Simulation summary

The etch step (*Ge)(*Si)(*SiH)SiF + HF(g) + H2O(g) → (*Ge)(*SiH)SiF2 + *SiH + H2O(g) (HF breaking the Si-Si back bond, with H2O as the proton's relay; Ge in place of one of the site's Si neighbours) on H-terminated Si(100)-(2×1), one H per dimer atom (1.18 nm² supercell) was studied in HSE06-D3(BJ)//r2SCAN+rVV10 (remark: not checked against measurements), where its total binding energy of the two co-adsorbed molecules before reaction (negative if bound) equals -0.78 eV, its energy of the separated products relative to the separated reactants equals -0.67 eV, its final-state energy before desorption, relative to the separated reactants equals -0.98 eV and its energy change on desorption of the gaseous product equals 0.30 eV.
Within r2SCAN+rVV10, the etch step (*O)2SiF2 + HF(g) + HF(g) → (*O)SiF3 + *OH + HF(g) (HF breaking the Si-O back bond, with a second HF as the proton's relay; once the site has reacted with 1 HF) on amorphous SiO2 with a surface OH concentration of 4.1 × 10¹⁴ cm⁻² (site with one Si atom initially bonded to two F (1.57, 1.57 Å) and two O (1.61, 1.61 Å), 1.45 nm² surface cell) (remark: not checked against measurements; one patch of a glass that a learned potential made; one site of one small amorphous model; the surface is metastable, as it has a lower form) is found to have a total binding energy of the two co-adsorbed molecules before reaction (negative if bound) of -1.28 eV, an energy of the separated products relative to the separated reactants of -0.60 eV, a most favorable ΔEr among the sites examined, with reactants and products both at infinite separation of -0.66 eV, a final-state energy before desorption, relative to the separated reactants of -0.96 eV and an energy change on desorption of the gaseous product of 0.36 eV.
The etch step (*Ge)3GeH + HF(g) + NH3(g) → (*Ge)3GeF + H2(g) + NH3(g) (HF replacing H, with NH3 as the proton's relay) on Ge(111) with a single hydrogen atom chemisorbed on each first-layer germanium atom (cell area 1.25 nm²) was studied in RPBE//r2SCAN+rVV10 (remark: not checked against measurements), where its total binding energy of the two coadsorbed reactants relative to the free molecules and surface (negative if bound) equals -0.32 eV, its E_rxn (non-interacting products minus non-interacting reactants) equals -0.32 eV, its adsorbed product complex energy with respect to the isolated reactants equals -0.34 eV and its product desorption energy (total for both gas molecules) equals 0.02 eV.
The etch step (*Ge)(*GeH)(*Si)Si(OH) + HF(g) + H2O(g) → (*GeH)(*Si)SiF(OH) + *GeH + H2O(g) (HF breaking the Si-Ge back bond, with H2O as the proton's relay) on Si0.5Ge0.5(100), with OH on each dimer's Si and H on its Ge, on alternate sides of the row (at the Si that starts bonded to O at 1.66, Si at 2.36, Ge at 2.39 and Ge at 2.47 Å, whose 2.39 Å bond breaks, 1.22 nm² cell) was studied in r2SCAN+rVV10 (remark: not checked against measurements; one random arrangement of the alloy), where its total binding energy of the two coadsorbed reactants relative to the free molecules and surface (negative if bound) equals -1.27 eV, its E_rxn (non-interacting products minus non-interacting reactants) equals -0.77 eV, its adsorbed product complex energy with respect to the isolated reactants equals -1.25 eV and its E_des of the gaseous product equals 0.48 eV.
The etch step (*N)2(*NH)SiCl + HF(g) + H2O(g) → (*N)2(*NH)SiF + HCl(g) + H2O(g) (HF replacing Cl, with H2O as the proton's relay) on β-Si3N4(0001) with a mixed termination of 6.0 NH2 nm⁻² and 6.0 NH nm⁻² (cell area 1.50 nm²) was studied in RPBE//r2SCAN+rVV10 (remark: not checked against measurements), where its total binding energy of the two coadsorbed reactants relative to the free molecules and surface (negative if bound) equals -0.59 eV, its E_rxn (non-interacting products minus non-interacting reactants) equals -0.66 eV, its adsorbed product complex energy with respect to the isolated reactants equals -0.89 eV and its product desorption energy (total for both gas molecules) equals 0.23 eV.